First-principles data

cleavage of CH2CHCH* into CHCHCH* + H* on a δ-Ni2Si(100) slab (cell axes b < a < c) terminated by Ni and pre-covered by 15.3 Si per nm², 1.05 nm² of surface per periodic cell
functional: rev-vdW-DF2
C-H distance in the transition state (breaking bond): 1.79 Å
magnitude of the transition state's imaginary frequency (rigid slab): 670 cm-1
net Bader charge on the adsorbate in the transition state: -1.86 e
zero-point correction to the forward barrier: -0.19 eV

the reaction CH2* → CH* + H* on Si-terminated IrSi(011) (axes b < a < c) precovered with 7.6 Si per nm², 1.57 nm² cell
functional: rev-vdW-DF2
C-H distance in the transition state (breaking bond): 1.77 Å
magnitude of the transition state's imaginary frequency (rigid slab): 767 cm-1
net Bader charge on the adsorbate in the transition state: -1.93 e
zero-point correction to the forward barrier: -0.14 eV

the reaction C2H4* + O* → CH2CH* + OH* on Rh(100)
functional: rev-vdW-DF2
C-H distance in the transition state (breaking bond): 1.39 Å
H-O distance in the transition state (forming bond): 1.23 Å
magnitude of the transition state's imaginary frequency (rigid slab): 1469 cm-1
net Bader charge on the adsorbate in the transition state: -0.75 e
zero-point correction to the forward barrier: -0.11 eV

reaction Ir(EtCp)(cod)* → Ir(cyclo[CCH2CH2CHCHCH2CH2CH])(EtCp)* + H* on Ir(100), cod: 1,5-cyclooctadiene
functional: rev-vdW-DF2
C-H distance in the transition state (breaking bond): 1.57 Å
magnitude of the transition state's imaginary frequency (rigid slab): 947 cm-1
net Bader charge on the adsorbate in the transition state: 0.29 e
zero-point correction to the forward barrier: -0.19 eV

reaction Cu(hfac)(vtms)* → Cu(CF3C(O)CC(CF3)O)(vtms)* + H* on Al-terminated θ-CuAl2(001) precovered with 13.7 H per nm², 1.83 nm² cell, hfac: hexafluoroacetylacetonate, vtms: vinyltrimethylsilane, SiC5H12
functional: rev-vdW-DF2
remark: the barrier may be far too high, as the path may not begin at the reactant's lowest pose; the surface itself rearranges; the layer rearranges into a higher form than its reference, and a lower one may exist; may include a further rebuilding of the surface
C-H distance in the transition state (breaking bond): 1.60 Å
magnitude of the transition state's imaginary frequency (rigid slab): 1157 cm-1
net Bader charge on the adsorbate in the transition state: -3.18 e
zero-point correction to the forward barrier: -0.24 eV

reaction Ru(dmbd)(CO)3* + O* → Ru(CH3C(CH2)C(CH2)CH2)(CO)3* + OH* on Ru(10-15), dmbd: 2,3-dimethylbutadiene
functional: rev-vdW-DF2
C-H distance in the transition state (breaking bond): 1.48 Å
H-O distance in the transition state (forming bond): 1.26 Å
magnitude of the transition state's imaginary frequency (rigid slab): 1644 cm-1
zero-point correction to the forward barrier: -0.19 eV

CH3CHCH2* → CH3CHCH* + H* over the clean Al-terminated D023-ZrAl3(110) surface
functional: rev-vdW-DF2
C-H distance in the transition state (breaking bond): 1.55 Å
magnitude of the transition state's imaginary frequency (rigid slab): 653 cm-1
net Bader charge on the adsorbate in the transition state: -1.48 e
zero-point correction to the forward barrier: -0.17 eV

the reaction EtCpH* → (EtCp)* + H* on Si-terminated NiSi2(111) precovered with 13.0 Si per nm², 1.15 nm² cell, EtCpH: 1-ethylcyclopentadiene
functional: rev-vdW-DF2
remark: the barrier may be too high, as the path starts above the reactants' lowest state; the surface itself rearranges
C-H distance in the transition state (breaking bond): 1.35 Å
magnitude of the transition state's imaginary frequency (rigid slab): 648 cm-1
net Bader charge on the adsorbate in the transition state: -0.62 e
zero-point correction to the forward barrier: -0.20 eV